[HSE06 hybrid DFT] TaZnNi in #194: formation energy = -0.14 eV/atom
[PET-OMat-S+D3(BJ) (machine-learned potential)] ordered Cs0.25K0.75H in #139: lowest optical phonon at the zone centre (negative if imaginary) = 55.18 cm⁻¹